Compound	Symmetry	Theory	Remark	Result
Cr2 Ni1 O6 Sn1	No. 146	rigid-ion Morse (force field)	-	atomic volume 10.5 Å³ per atom
Ge1 Si2 Sn1	No. 166	HSE	doubtful	calculated energy band gap 0.35 eV